PET-MAD-S 1.6 (machine-learned potential) predicts that TiNb3 (P4/mmm) has an incompressibility of 115 GPa.
DFT-PBEsol predicts that Cu3Au-type PdAu3 has an incompressibility of 182 GPa.
DFT-PBEsol gives PdAgSnSb (P3m1, #156) an incompressibility of 89 GPa.
DFT-PBEsol predicts that Ca3BN3 (P4/mmm, #123) (ε_biax = -3.6% in the (001) plane) has an incompressibility of 108 GPa.
DFT-PBEsol gives TiTaCu2 (Fm-3m, #225) an incompressibility of 176 GPa.
DFT-PBEsol predicts that zinc selenide (ZnSe) has an incompressibility of 65 GPa. In the lab, ZnSe (F-43m) shows a bulk modulus of 59.5 GPa (cubic, single crystal, 298 K, from single-crystal elastic constants at constant E).
DFT-PBEsol predicts that beryllium tungstate (BeWO4) (F-43m, #216) has an incompressibility of 88 GPa.
PET-OMAD-S (machine-learned potential) gives SrZn2As2 (P-3m1) (on the lattice of SrZn2Sb2) an incompressibility of 22 GPa.
DFT-r2SCAN predicts that CaCd (Pm-3m, #221) (same cell size and shape as SrCd) has an incompressibility of 15 GPa.
DFT-PBEsol gives titanium monosulfide (TiS) (P4/nmm, #129) an incompressibility of 102 GPa.
DFT-PBEsol predicts that B2NP (P3m1) (+2.4% uniaxial strain along [1-100]) has an incompressibility of 207 GPa.
PET-MAD-S 1.6 (machine-learned potential) gives TaWRuC (P-6m2, #187) an incompressibility of 280 GPa.
PET-OMAD-S (machine-learned potential) gives ruarsite (RuAsS) (P21/c, #14) an incompressibility of 156 GPa.
PET-OMAD-S (machine-learned potential) predicts that YAuO2 (P63/mmc, #194) (same cell size and shape as YAgO2) has an incompressibility of 120 GPa.
DFT-PBEsol gives HfCu2In (Fm-3m, #225) an incompressibility of 141 GPa.
PET-OMAD-S (machine-learned potential) gives full-Heusler LiIrGa2 an incompressibility of 128 GPa.
PET-OMAD-S (machine-learned potential) predicts that thallium (Tl) (Im-3m, #229) has an incompressibility of 34 GPa. As measured, Tl (hcp, P63/mmc) has a bulk modulus of 35.9 GPa.
PET-OMAD-S (machine-learned potential) predicts that hawleyite (cadmium sulfide) has an incompressibility of 60 GPa. Measurements on CdS (wurtzite, P63mc) find a bulk modulus of 62 GPa (298 K).
DFT-PBEsol predicts that ordered AlSb0.25As0.75 (P-43m, #215) has an incompressibility of 66 GPa.
MACE-MPA-0 (machine-learned potential) gives TiRhAl2 (P4/mmm, #123) an incompressibility of 156 GPa.
DFT-PBEsol predicts that ordered Ga0.5Al0.5N (P4/mmm, #123) (+1.5% strain applied along the [110] axis) has an incompressibility of 241 GPa.
DFT-PBEsol predicts that RbYS2 (R-3m, #166) has an incompressibility of 47 GPa.
DFT-PBEsol predicts that zinc germanium nitride (ZnGeN2) (R-3m, #166) has an incompressibility of 216 GPa.
DFT-PBEsol predicts that TaWMo2 (Fm-3m, #225) has an incompressibility of 276 GPa.